## orthorhombic Cs₃KW₂S₈ (Pbcn, orthorhombic)
HSE06+D3 results
theoretical smallest valence-to-conduction band separation at the same k-point: 2.92 eV
theoretical Eg^SOC: 2.91 eV
ρ_calc: 4.07 g/cc
energy above the lowest-energy combination of other phases: 10 meV per atom

## tetragonal Zn₄PS₂Br (I4̄, tetragonal), (101) slab
r2SCAN results
surface energy: 0.59 J/m²

## tetragonal La₂Pd₂Bi (P4/mbm, tetragonal)
r2SCAN results
cell volume per atom: 25.5 A^3/atom

## CuB24N24 (P-31m)
r2SCAN+D4 results
ρ_calc: 2.54 g/cc

## tetragonal CdBe₄Te₅ (I4̄, tetragonal)
HSE06 results
theoretical electronic band gap: 2.88 eV

## monoclinic In₈Ge₆BPO₂₈ (Cm, monoclinic)
r2SCAN results
total magnetic moment per atom: 0.00 μB/atom

## NbIO6 (R-3)
HSE06 results
theoretical electronic band gap: 3.20 eV

## monoclinic Ni₅Zn₃Ga₂ (C2/m, monoclinic)
r2SCAN results
ρ_calc: 8.92 g/cc
energy above the lowest-energy combination of other phases: 2 meV per atom
cohesive energy per atom: 3.65 eV per atom
density of states at the Fermi level: 0.52 per eV per atom

## BaAl2O4 (P6322)
r2SCAN+rVV10 results
E_form: -3.36 eV per atom
measured: BaAl2O4 (P63): formation enthalpy -2327.6 kJ/mol, or -3.4462 eV/atom (298 K)

## tetragonal Ir₃Si (I4/mcm, tetragonal), (103) slab
r2SCAN results
work function φ: 5.04 eV

## chalcopyrite CuGaS₂ (I4̄2d, tetragonal)
HSE06 results
theoretical smallest valence-to-conduction band separation at the same k-point: 2.20 eV
theoretical Eg^SOC: 2.20 eV
measured: band gap 2.5 eV (77 K, direct, A transition, E parallel c, wavelength derivative reflectivity), band gap 2.49 eV

## monoclinic Hf₃Zr₃O₁₀Se₂ (Pc, monoclinic)
r2SCAN results
E_form: -3.37 eV per atom